Formula  Symmetry  System  Functional  Remark  Result
β-bismuth niobate (011)  -  outermost layer O, subsurface O and O, from the bulk band edges  hybrid DFT (HSE06)  -  conduction band minimum below the vacuum level 4.23 eV
Rb6InP3S14  C2/c  S vacancy (V_S), 8f site at (0.04, 0.48, 0.13), most favorable growth conditions for the defect  r²SCAN+rVV10 with HSE06 band edges  From another starting structure this defect rearranged the whole cell, so a lower form exists, its energies are upper limits, and its levels may be wrong  formation energy (charge 0, Fermi level at VBM) 0.10 eV; formation energy (charge -1, Fermi level at VBM) 2.68 eV; formation energy (charge -2, Fermi level at VBM) 5.29 eV